DFT results

formula & space group & system & method & remark & result & measured \\
\hline
anti-CdCl2-type Y2C & - & ε_biax = -1.6% in the (0001) plane & DFT-LDA & - & lowest zone-centre optic mode frequency (negative when imaginary) 141.4 cm⁻¹ & - \\
Li2CdSiSe4 & I-4 & - & DFT (PBEsol) & - & average volume per atom 23.8 Å³ per atom & - \\
Ti6Zn2AlIn3 & I4mm & - & DFT (PBEsol) & - & polycrystalline longitudinal elastic wave velocity v_l 5.484 km/s; polycrystalline shear wave velocity 3.044 km/s; elastic-constant Debye temperature T_D 394.3 K & - \\
Ag5Sn & No. 5 & ε_biax = -3% in the (100) plane & DFT (PBEsol) & - & average volume per atom 17.2 Å³ per atom & - \\
TaNbMoP3 & No. 146 & - & RPA@r²SCAN & - & E_form -0.90 eV per atom & - \\
Ba2Cu2Cd2S5 & C2/m & +2% uniaxial strain along [001] & r2SCAN meta-GGA & - & average volume per atom 23.4 Å³ per atom & - \\
Ti3CuAl2 & No. 156 & - & HSE12s+SOC & - & calculated band gap 0.00 eV & - \\
CaO & No. 186 & - & CAM-B3LYP & - & calculated direct band gap 8.303 eV & CaO (NaCl structure, Fm-3m): smallest direct gap = 6.88 eV (2 K, at X) \\
BeCdSSe & No. 156 & - & MACE-MPA-0 (machine-learned potential) & - & incompressibility 58 GPa & - \\
Nb3VO10 & No. 6 & - & MACE-MPA-0+D3(BJ) (machine-learned potential) & doubtful: the cell and its end members may not have kept one structure & mixing enthalpy with respect to Pmmn V2O5 and Pmmn Nb2O5 6.604 meV per atom & - \\
LaAgSb2 & No. 129 & - & DFT-LDA & - & mean density of states in a window of roughly ±0.2 eV centred on E_F 0.232 states/eV per atom & - \\
NiAs-type RhBi & - & - & DFT (PBEsol) & without LO-TO splitting & ω_max(Γ) 204 cm⁻¹ & - \\
ordered In0.75Al0.25P0.25As0.75 & No. 8 & - & optPBE-vdW & - & E_form -0.30 eV per atom & - \\
LiBa2AgAs2 & P-6m2 & - & vdW-DF-cx & - & lowest zone-centre optic mode frequency (negative when imaginary) 60.74 cm⁻¹ & - \\
Rh3Cd & No. 194 & - & PET-MAD-S 1.6 (machine-learned potential) & - & C44 45.26 GPa; Poisson's ratio (Voigt–Reuss–Hill average) 0.442; polycrystalline longitudinal elastic wave velocity v_l 4.269 km/s; polycrystalline shear wave velocity 1.373 km/s; elastic-constant Debye temperature T_D 188.6 K & - \\
SrCaHgGe & No. 119 & - & r2SCAN meta-GGA & - & average volume per atom 27.5 Å³ per atom & - \\
CaYCu2Ge2 & No. 164 & - & HSEsol & - & C33 79.62 GPa; C44 47.99 GPa; Poisson's ratio (Voigt–Reuss–Hill average) 0.225; polycrystalline longitudinal elastic wave velocity v_l 4.937 km/s; polycrystalline shear wave velocity 2.940 km/s; elastic-constant Debye temperature T_D 362.1 K & - \\
ordered Sn0.5Si0.5O2 & No. 13 & - & DFT (PBEsol) & - & static dielectric constant κ 12.9 & - \\
NaIrSSe & No. 160 & - & MACE-MPA-0 (machine-learned potential) & - & average volume per atom 23.7 Å³ per atom & - \\
Sc2TiB6 & No. 191 & - & DFT-LDA & - & lowest zone-centre optic mode frequency (negative when imaginary) 306.7 cm⁻¹ & - \\
FeCo3Ni2 & No. 10 & - & PBEsol+SOC & - & mean density of states in a window of roughly ±0.2 eV centred on E_F 1.071 states/eV per atom; maximum site-projected spin moment 2.442 Bohr magnetons; largest magnitude of the atomic orbital moment μ_L 0.074 Bohr magnetons & - \\
ScIr2Ga2 & No. 139 & - & DFT (PBEsol) & - & C33 231.2 GPa; C44 19.05 GPa; Poisson's ratio (Voigt–Reuss–Hill average) 0.407; polycrystalline longitudinal elastic wave velocity v_l 4.206 km/s; polycrystalline shear wave velocity 1.664 km/s; elastic-constant Debye temperature T_D 219.7 K & - \\
CuC2N2Se2 & P-1 & on the lattice of CuC2N2S2 & TASK & - & maximum site-projected spin moment 0.475 Bohr magnetons & - \\
anti-CdI2-type Ta2C & - & - & MACE-MPA-0 (machine-learned potential) & - & lowest zone-centre optic mode frequency (negative when imaginary) 114.0 cm⁻¹ & - \\
NiAg2Sn2 & No. 187 & - & PBEsol+DMFT & - & largest lasting magnetic moment of any d shell in the paramagnetic regime 0.040 Bohr magnetons; largest instantaneous d-shell moment m_inst 0.927 Bohr magnetons; quasiparticle mass enhancement factor m*/m_b 1.112 & - \\
SnWMoS6 & No. 8 & +1% strain applied along the [010] axis & MACE-MPA-0+D3(BJ) (machine-learned potential) & - & average volume per atom 19.6 Å³ per atom & - \\
Pd5GeP & No. 123 & - & r2SCAN meta-GGA & - & mean density of states in a window of roughly ±0.2 eV centred on E_F 0.432 states/eV per atom & - \\
D022-Mn3Ga & I4/mmm & +2% uniaxial strain along [001], other dimensions held & DFT (PBEsol) & - & net magnetization 0.42 μ_B/atom & unstrained Mn3Ga (D022, I4/mmm): saturation moment per atom = 0.26 μB \\
CaAuAs & P-6m2 & +4.5% uniaxial strain along [1-100] & DFT (PBEsol) & without LO-TO splitting & ω_max(Γ) 191 cm⁻¹ & - \\
NaZnAsO4 & No. 82 & uniaxial [100] strain of +2%, laterally clamped & HSE06 hybrid DFT & - & calculated band gap 4.92 eV & - \\
SrCdAsI & R-3m & - & PET-OMat-S+D3(BJ) (machine-learned potential) & - & modulus of rigidity (Hill average) 13.51 GPa; E_VRH 34.20 GPa; C11 57.26 GPa; C12 18.22 GPa; C13 11.87 GPa; C33 31.84 GPa & - \\
GeO2 & No. 33 & - & DFT (PBEsol) & without LO-TO splitting & ω_max(Γ) 911 cm⁻¹ & GeO2 (rutile, P42/mnm): highest zone-centre phonon = 870 cm⁻¹ (single crystal, B2g, Raman) \\